SevenNet-l3i5+D3(BJ) (machine-learned potential) predicts that a sheet of HfZrSSe3 [Pm] (2 layers) has a cleavage energy of 0.43 J/m². PBEsol predicts that the (11-20) surface of trigonal AlGaInSb3 [No. 156] (6.7 Å thick) has a mean distance to the nearest neighbour of 2.684 Å, a distance between the film's outermost nuclei of 5.238 Å and a shortest distance between two atoms of 2.637 Å. RPBE predicts that rhombohedral AlGa2ScO6 [No. 146] has a mean electron effective mass of 0.36 electron masses. PBE gives an In atom occupying a Si lattice site in hexagonal ordered Ge1.5Si1.5N4 [No. 174] (site fraction 1/6) (remark: doubtful) a substitution energy of 5.17 eV. HSEsol predicts that a sheet of ordered GaTe0.5Se0.5 has a calculated band gap of 1.94 eV. PET-MAD-S 1.6+D3(BJ) (machine-learned potential) gives a sheet of ZrHfSeS3 a formation energy of -1.73 eV per atom. PBE gives CuPt [P4/mmm] a lattice constant a of 2.770 Å, a lattice constant c of 3.632 Å, a density of 15.41 g/cm³, a mean distance to the nearest neighbour of 2.671 Å and a shortest distance between two atoms of 2.671 Å. Measurements on CuPt (hongshiite, R-3m) find a density of 15.63 g/cm³. PBE predicts that the (11-20) surface of trigonal MoHfCN [No. 156] (7.5 Å thick) has a work function of 4.02 eV. HSE06@PBE predicts that the (11-20) surface of SrHfCO [R3m] (3.4 Å film) has a calculated band gap of 1.25 eV. rev-vdW-DF2 predicts that a sheet of SnZnTe2 [R3m] (2 layers) has a mean distance to the nearest neighbour of 2.731 Å, a height between the outermost atoms of 13.50 Å and a mean spacing of the layers of 8.386 Å. PBE+D3(BJ) predicts that a sheet of 3R-MoSSe [R3m] (3 layers) has a hole mass (harmonic mean over directions) of 0.951 m_e. HSE06 gives a neutral Te vacancy in NaCl-type magnesium telluride (calculated in a cell of 54 atoms) a calculated widest gap near the Fermi level of 1.146 eV and a calculated gap between filled and empty levels of 0.061 eV. Measurements on undoped MgTe (phase not stated) find a band gap of 3.49 eV. PBE+D3(BJ) gives a S atom occupying a Se lattice site in CdI2-type platinum(IV) selenide (site fraction 1/18) a lattice constant a of 3.758 Å, a lattice constant c of 4.831 Å, a mean distance from the doped site to its 3 nearest neighbours of 2.422 Å and a change in volume per atom of -0.569 %. MACE-MPA-0 (machine-learned potential) predicts that tetragonal Si2CSn [No. 122] has a bulk modulus of 88 GPa. r2SCAN predicts that rutile-type cobaltous fluoride (remark: doubtful) has a calculated widest gap near the Fermi level of 1.496 eV. PBE gives the (110) surface of hawleyite (cadmium monosulfide) (12.4 Å thick) an electron affinity of 4.39 eV. In experiments on CdS (P63mc), the electron affinity is 4.5 eV (n-type).